Simulation summary

[r2SCAN] B diffusing along a symmetric Σ5 (310)[001] tilt boundary in BCC molybdenum (remark: this method missed its lab check): segregation energy from the Mo lattice interior, most stable bulk site as reference (negative = stable segregation) = -3.37 eV